Simulation summary

orthorhombic TaRhSi in No. 62, titanium substituting for tantalum (TiTa), on 1 of 8 sublattice sites
functional: r2SCAN+SOC
remark: doubtful: it includes the strain energy of another functional's geometry
energy of substitution: -0.44 eV